{"compound": "CsH₂N", "space_group": "Cm", "system": "(100) plane strained biaxially by +2%", "method": "r²SCAN", "volume [Å³ per atom]": 19.1}
{"compound": "AsGaIn₅NP₄", "space_group": "R3", "method": "r²SCAN", "computed band gap [eV]": 0.41}